Formula	Space group	System	Method	Volume [Å³/atom]
Sr2FeAgO6	R-3, #148	-	HSE06	12.1
Nb2IrPt5	I4/mmm, #139	under uniaxial strain of -3% in the [100] direction	PET-OMat-S (machine-learned potential)	15.7
Rb4IrO4	C2/m, #12	-	MACE-MPA-0 (machine-learned potential)	22.7
CaMg3O2S2	C2, #5	-	LDA	16.0